With DFT-PBE, we obtain for the (110) surface of InZrCN (P4/mmm) (4.6 Å film) a surface energy of 0.69 J/m2.